{"formula": "C3 Ge2 Si2 Sn3", "sg": "Cm", "xc": "SG4", "remark": "doubtful", "E_mix (ref. Sn3Si4C3 and Sn3Ge4C3, both Cm) [meV atom⁻¹]": 21.53}